Calculations on geikielite (MgTiO3) (space group R-3) (+3% biaxial strain in the (11-20) plane, other dimensions held) with HSE06+BSE yield a binding energy E<sub>b</sub> of the lowest-energy direct exciton of 0.929 eV, a first bright exciton energy E<sub>X</sub> of 4.250 eV and an index of refraction at 589 nm (excitons included) of 2.224. Experiment gives unstrained MgTiO3 (geikielite (hexagonal), R-3) a refractive index of 2.19 (mean index). Calculations on KHF (space group C2/m, #12) with HSE06+BSE yield a binding energy E<sub>b</sub> of the lowest-energy direct exciton of 2.329 eV, a first bright exciton energy E<sub>X</sub> of 5.798 eV and an index of refraction at 589 nm (excitons included) of 1.470.